Within WC, wolframite-type magnesium molybdate (P2/c) (remark: doubtful) is found to have a directionally averaged hole effective mass (harmonic mean) of 2.888 m0.
Within GGA-PBEsol, CdZnSi2Sb2P2 (C2) is found to have a directionally averaged hole effective mass (harmonic mean) of 0.155 m0, a G_VRH of 33.75 GPa, a polycrystalline Young's modulus (Hill) of 86.52 GPa, a highest Gamma-point phonon wavenumber of the calculated cell of 427.2 1/cm, a ΔE_mix vs. I-4 CdZnSi2P4 and I-4 CdZnSi2Sb4 of 61.93 meV atom⁻¹ and a polycrystalline Poisson's ratio ν (Hill average) of 0.282.
Within r2SCAN meta-GGA, Cd3Al3Sb2AsSe3 (Cm) is found to have a directionally averaged hole effective mass (harmonic mean) of 0.229 m0, a highest Gamma-point phonon wavenumber of the calculated cell of 342.6 1/cm and a ΔE_mix vs. R3m CdAlAsSe and R3m CdAlSbSe of -0.220 meV atom⁻¹.
Within GGA-PBEsol, NaSrSeCl (R3m) (remark: doubtful) is found to have a directionally averaged hole effective mass (harmonic mean) of 1.016 m0.
Within rMGGAC, CsSr2O6I (R-3) (remark: doubtful) is found to have a directionally averaged hole effective mass (harmonic mean) of 3.735 m0.
BaCa2Sb2 (P-3m1) was studied in r2SCAN meta-GGA, where its directionally averaged hole effective mass (harmonic mean) equals 0.574 m0, its G_VRH equals 18.51 GPa, its polycrystalline Young's modulus (Hill) equals 46.53 GPa, its elastic stiffness constant C11 equals 56.69 GPa and its elastic stiffness constant C12 equals 24.94 GPa.
Within r²SCAN+rVV10, MgAg2SiS4 (I-4) is found to have a directionally averaged hole effective mass (harmonic mean) of 1.087 m0.
Within AK13, AlGa3GeAs2Se (Cm) is found to have a directionally averaged hole effective mass (harmonic mean) of 0.345 m0.
Within GGA-PBEsol, ordered Mg0.5Zn0.5Se (Pmn21) is found to have a directionally averaged hole effective mass (harmonic mean) of 0.402 m0, a G_VRH of 15.99 GPa, a polycrystalline Young's modulus (Hill) of 40.40 GPa, a polycrystalline Poisson's ratio ν (Hill average) of 0.263 and a polycrystalline longitudinal sound velocity of 3.463 km/s.
ordered Mg0.5Hg0.5O (R-3m) was studied in MGGAC, where its directionally averaged hole effective mass (harmonic mean) equals 1.344 m0.
Na4ZnP2 (R-3m) was studied in GGA-PBEsol, where its directionally averaged hole effective mass (harmonic mean) equals 0.819 m0, its G_VRH equals 12.97 GPa, its polycrystalline Young's modulus (Hill) equals 33.30 GPa, its elastic stiffness constant C11 equals 50.06 GPa, its elastic stiffness constant C12 equals 12.47 GPa and its elastic stiffness constant C13 equals 10.25 GPa.
AgSbO2 (C2/c) was studied in PBEsol+D3(BJ), where its directionally averaged hole effective mass (harmonic mean) equals 1.273 m0.
SnSi5C6 (P31m) was studied in GGA-PBEsol, where its directionally averaged hole effective mass (harmonic mean) equals 0.671 m0, its G_VRH equals 161.6 GPa, its polycrystalline Young's modulus (Hill) equals 384.2 GPa, its elastic stiffness constant C11 equals 447.8 GPa and its elastic stiffness constant C12 equals 108.0 GPa.
Within PBEsol+D3(BJ), NaLaTe2 (R-3m) is found to have a directionally averaged hole effective mass (harmonic mean) of 0.800 m0, a G_VRH of 19.40 GPa, a polycrystalline Young's modulus (Hill) of 49.17 GPa, an elastic stiffness constant C11 of 69.41 GPa and an elastic stiffness constant C12 of 20.62 GPa.
ordered ZnS0.8Te0.2 (I-4) was studied in GGA-PBEsol, where its directionally averaged hole effective mass (harmonic mean) equals 0.347 m0, its G_VRH equals 32.03 GPa, its polycrystalline Young's modulus (Hill) equals 83.58 GPa, its elastic stiffness constant C11 equals 106.8 GPa and its elastic stiffness constant C12 equals 49.15 GPa.
Within GGA-PBEsol, CaMgAsH (P4/nmm) is found to have a directionally averaged hole effective mass (harmonic mean) of 0.579 m0, a G_VRH of 30.76 GPa, a polycrystalline Young's modulus (Hill) of 75.56 GPa, an elastic stiffness constant C11 of 111.9 GPa and an elastic stiffness constant C12 of 15.59 GPa.
Ca3PbO5 (P-43m) was studied in r2SCAN meta-GGA, where its directionally averaged hole effective mass (harmonic mean) equals 1.748 m0.
Within r2SCAN meta-GGA, OsAs4 (C2221) is found to have a directionally averaged hole effective mass (harmonic mean) of 0.460 m0.
RbRhO2 (R-3m) was studied in GGA-PBEsol (remark: doubtful), where its directionally averaged hole effective mass (harmonic mean) equals 8.573 m0.
RbSc2Cl7 (Cmmm) was studied in GGA-PBEsol (remark: doubtful), where its directionally averaged hole effective mass (harmonic mean) equals 2.028 m0.
Within r²SCAN+D3(BJ), Al2P2Se5S (Cm) (remark: doubtful) is found to have a directionally averaged hole effective mass (harmonic mean) of 0.542 m0.
Within DFT-LDA, LaRhH6 (R-3m) is found to have a directionally averaged hole effective mass (harmonic mean) of 0.384 m0, a G_VRH of 50.40 GPa, a polycrystalline Young's modulus (Hill) of 124.0 GPa, an elastic stiffness constant C11 of 161.3 GPa and an elastic stiffness constant C12 of 43.04 GPa.
Within r2SCAN meta-GGA, Cs2Ti2O5 (cesium dititanate) (C2/m) (remark: doubtful) is found to have a directionally averaged hole effective mass (harmonic mean) of 4.484 m0.
Within HSE12s, ordered PbS0.2Se0.8 (C2/m) (remark: doubtful) is found to have a directionally averaged hole effective mass (harmonic mean) of 0.126 m0.
SrCa2In2As4 (C2/m) was studied in r²SCAN+D3(BJ), where its directionally averaged hole effective mass (harmonic mean) equals 0.402 m0 and its ΔE_mix vs. C2/m Sr3In2As4 and C2/m Ca3In2As4 equals 7.839 meV atom⁻¹.
BaIn2O4 (Fd-3m) was studied in r²SCAN+D3(BJ) (remark: doubtful), where its directionally averaged hole effective mass (harmonic mean) equals 4.436 m0.
Within rev-vdW-DF2, GaBP2 (R3m) is found to have a directionally averaged hole effective mass (harmonic mean) of 0.259 m0, a G_VRH of 78.43 GPa, a polycrystalline Young's modulus (Hill) of 188.6 GPa, an elastic stiffness constant C11 of 203.7 GPa and an elastic stiffness constant C12 of 48.23 GPa.
Within WC, Ca2ZnWO6 (I4/m) is found to have a directionally averaged hole effective mass (harmonic mean) of 0.732 m0.
SrH2SnO2BrCl (Cm) was studied in r2SCAN meta-GGA (remark: doubtful: two programs disagree under PBEsol), where its directionally averaged hole effective mass (harmonic mean) equals 1.625 m0.
K2InBiI6 (R3) was studied in DFT-LDA, where its directionally averaged hole effective mass (harmonic mean) equals 0.164 m0.
Within rVV10, Sn3MgO4 (Amm2) is found to have a directionally averaged hole effective mass (harmonic mean) of 0.978 m0, a G_VRH of 20.22 GPa, a polycrystalline Young's modulus (Hill) of 50.59 GPa and a polycrystalline Poisson's ratio ν (Hill average) of 0.251.
Within SG4, Sr2LiO2Br (R-3m) (remark: doubtful) is found to have a directionally averaged hole effective mass (harmonic mean) of 3.396 m0.